DFT results

Q: What does HSE give for AgK$_5$O$_2$S (P4/mmm)?
A: The lowest optical phonon at the zone centre (negative if imaginary) is 55.01 cm⁻¹.

Q: What does HSE give for Ti$_2$CuCo (Imm2) (fixed CoCuAl$_2$ cell)?
A: The lowest optical phonon at the zone centre (negative if imaginary) is 168.0 cm⁻¹.

Task: estimate the PET-OMat-S+D3(BJ) (machine-learned potential) result for BeZnTe2 (Pmn21).
Answer: lowest optical phonon at the zone centre (negative if imaginary) 48.58 cm⁻¹, mean lattice thermal conductivity at 300 K 16.70 W/(m K) and mean lattice thermal conductivity at 300 K with a single isotope of each element 17.68 W/(m K)

Q: What does r2SCAN+D3(BJ) give for Ti$_3$S$_3$Se$_2$Te (R3) (at 0.5 GPa)?
A: The lowest optical phonon at the zone centre (negative if imaginary) is 103.8 cm⁻¹.

Task: estimate the HSE result for MgIn2SnAs4 (I-42m) (+0.5% biaxial strain in the (001) plane).
Answer: lowest optical phonon at the zone centre (negative if imaginary) 62.87 cm⁻¹

Q: What does r²SCAN give for Pd$_2$Ta$_3$ (I4/mmm) (biaxial ε$_∥$ = -2%, (001) plane)?
A: The lowest optical phonon at the zone centre (negative if imaginary) is 103.2 cm⁻¹.

Q: What does PET-MAD-S 1.6 (machine-learned potential) give for Ru$_2$Ge (Fm-3m)?
A: The lowest optical phonon at the zone centre (negative if imaginary) is 147.5 cm⁻¹.

Q: What does PET-OMAD-S (machine-learned potential) give for Al$_2$CuSe$_4$ (P-42m)?
A: The lowest optical phonon at the zone centre (negative if imaginary) is 36.43 cm⁻¹.

Task: estimate the PET-OMAD-S (machine-learned potential) result for Cu$_4$BaAs$_2$ (Cmmm) (at 5 GPa).
Answer: lowest optical phonon at the zone centre (negative if imaginary) 33.47 cm⁻¹

Q: What does r²SCAN give for TaNb2W2Mo (Cmmm)?
A: The lowest optical phonon at the zone centre (negative if imaginary) is 61.54 cm⁻¹.

Q: What does SevenNet-0 (machine-learned potential) give for HfSc$_2$Te$_4$ (Cmmm) (biaxial ε$_∥$ = +2%, (001) plane)?
A: The lowest optical phonon at the zone centre (negative if imaginary) is -39.43 cm⁻¹.

Q: What does HISS give for FeLiF$_4$ (I-4)?
A: The lowest optical phonon at the zone centre (negative if imaginary) is 19.81 cm⁻¹.

Task: estimate the r²SCAN result for InSrClBr$_2$ (P2$_1$/m) ((001)-plane biaxial strain: +2.4%, cell clamped out of plane).
Answer: lowest optical phonon at the zone centre (negative if imaginary) 26.20 cm⁻¹, mean electronic relative permittivity 3.372 and long-wavelength refractive index (mean over directions) 1.836

Q: What does HSE give for CoSn2 (I4/mcm) (+2.4% uniaxial strain along [100])?
A: The lowest optical phonon at the zone centre (negative if imaginary) is 99.04 cm⁻¹.

Task: estimate the SOGGA11 result for CuAuRb$_2$Se$_2$ (C2/m) (fixed Rb$_2$AuCuTe$_2$ cell).
Answer: lowest optical phonon at the zone centre (negative if imaginary) 17.99 cm⁻¹

Q: What does PBEsol+D3(BJ) give for NaInTe2 (R-3m)?
A: The lowest optical phonon at the zone centre (negative if imaginary) is 67.46 cm⁻¹.

Q: What does PET-OMat-S (machine-learned potential) give for Hf4CoAl (I422)?
A: The lowest optical phonon at the zone centre (negative if imaginary) is -48.29 cm⁻¹.

Q: What does r2SCAN+D3(BJ)-ATM give for cubic AlLiK$_2$H$_6$ ((001)-plane biaxial strain: +1.6%, cell clamped out of plane)?
A: The lowest optical phonon at the zone centre (negative if imaginary) is 151.1 cm⁻¹, the mean electronic relative permittivity is 3.255, the long-wavelength refractive index (mean over directions) is 1.804 and the birefringence (extraordinary less ordinary index) is -0.007.

Q: What does r2SCAN+D3(BJ) give for C$_2$INO (P-1) (at 2 GPa)?
A: The lowest optical phonon at the zone centre (negative if imaginary) is 43.84 cm⁻¹.

Q: What does rVV10 give for MgBi2Te4 (R-3m) (+3.6% shear strain between [0001] and [1-100])?
A: The lowest optical phonon at the zone centre (negative if imaginary) is 25.93 cm⁻¹.

Q: What does GGA-PBEsol give for Sc$_2$LaBaO$_6$ (Fm-3m)?
A: The lowest optical phonon at the zone centre (negative if imaginary) is -218.4 cm⁻¹.

Q: What does rev-vdW-DF2 give for BiIn$_2$Se (R-3m)?
A: The lowest optical phonon at the zone centre (negative if imaginary) is 70.42 cm⁻¹.

Q: What does r²SCAN give for Zn$_4$HgSeTe$_4$ (R3m)?
A: The lowest optical phonon at the zone centre (negative if imaginary) is 20.06 cm⁻¹ and the lattice thermal conductivity across the c axis at 300 K is 2.358 W/(m K).

Q: What does r²SCAN give for AgTi$_3$ (Pm-3n) ((001)-plane biaxial strain: -3%, cell clamped out of plane)?
A: The lowest optical phonon at the zone centre (negative if imaginary) is 127.9 cm⁻¹.

Q: What does r²SCAN give for ordered In0.25Ga0.25Sc0.5N (R3m, no. 160) (on the lattice of InGaAl2N4)?
A: The lowest optical phonon at the zone centre (negative if imaginary) is 29.42 cm⁻¹, the mean electronic relative permittivity is 6.115, the long-wavelength refractive index (mean over directions) is 2.473 and the birefringence (extraordinary less ordinary index) is 0.001.

Q: What does MACE-MPA-0 (machine-learned potential) give for Hf$_4$C (Pm-3m)?
A: The lowest optical phonon at the zone centre (negative if imaginary) is 69.06 cm⁻¹.

Q: What does SevenNet-l3i5 (machine-learned potential) give for TiWSi$_3$C$_5$ (P3m1) (-2.4% strain along [11-20], no Poisson relaxation)?
A: The lowest optical phonon at the zone centre (negative if imaginary) is 49.26 cm⁻¹.

Task: estimate the GGA-PBEsol result for Lu$_4$O (Pm-3m).
Answer: lowest optical phonon at the zone centre (negative if imaginary) 110.5 cm⁻¹, electron-phonon coupling constant λ 0.660 and electrons' mean free path at 300 K 2.196 nm

Task: estimate the MACE-MPA-0 (machine-learned potential) result for Al$_2$Sr$_2$O$_5$ (C2/m).
Answer: lowest optical phonon at the zone centre (negative if imaginary) 100.7 cm⁻¹

Q: What does PET-OMat-S (machine-learned potential) give for NiZn$_2$Ba (R3m)?
A: The lowest optical phonon at the zone centre (negative if imaginary) is 48.88 cm⁻¹.

Q: What does PET-MAD-S 1.6 (machine-learned potential) give for GaCd$_2$CuTe$_4$ (I-4)?
A: The lowest optical phonon at the zone centre (negative if imaginary) is 44.22 cm⁻¹.

Task: estimate the r²SCAN result for Ba3CoN2O (P4/mmm).
Answer: lowest optical phonon at the zone centre (negative if imaginary) 48.45 cm⁻¹